Simulation summary

Sr2Au4AgSn3 [P-4m2], neutral Au vacancy (site 1 of 3), 30-atom cell, from the pure elements; PBEsol; formation enthalpy: 0.79 eV
Hf2RhZr [P4/mmm], neutral Hf-on-Rh antisite defect (Hf_Rh), 32-atom cell, chemical potentials of the pure elements; BEEF-vdW (remark: doubtful: it includes the strain energy of another functional's geometry); formation enthalpy: 3.11 eV
IrSi2Y2(010) [C2/m], d_slab = 8.3 Å; PBEsol; surface energy σ: 1.86 J m⁻²
AlNTi2 [R3m], neutral Al self-interstitial (Al_i), 28-atom cell, chemical potentials of the pure elements; PBEsol (remark: doubtful: the cell, or its vacuum, may be too small for this result); formation enthalpy: 1.79 eV
C7Hf3Nb3Ti [Cm], neutral vacant Hf site (Va_Hf) (site 3 of 3), 42-atom cell, chemical potentials of the pure elements; r2SCAN; formation enthalpy: 7.99 eV
AuRu2Y3(110) [P4/mmm], d_slab = 12.0 Å; HISS (remark: doubtful); near-Fermi-level density of states (DOS, window half-width ≈ 0.2 eV): 0.500 states/eV per atom
Au2GaSn2 [Cmc21], Al substituting for Ga, 1 in 6; r2SCAN; substitution energy E_sub: -0.18 eV
LiO2(001) [Pa-3], d_slab = 9.6 Å; HSE06; theoretical lowest direct band-gap energy E_dir: 1.846 eV